Computed values

crystal  space group  functional  remark  mean NN distance [Å]
Ba2ReGeO6  P-3m1  DFT (PBEsol)  doubtful  2.128